- free-standing (101) slab of tetragonal (P42/nmc) ZrO<sub>2</sub> with 6 cation layers, indexed on a 3.6 × 3.6 × 5.2 Å cell, with 2 H2O taken up on each face, doped with 2 Y for Zr and 1 O vacancy per 45 Å² cell, dopants in the middle layers: PBEsol on r²SCAN+rVV10 geometries (remark: not checked against measurements; sensitive to the arrangement of H) magnitude of the change on doping in the vacuum-level step 0.33 eV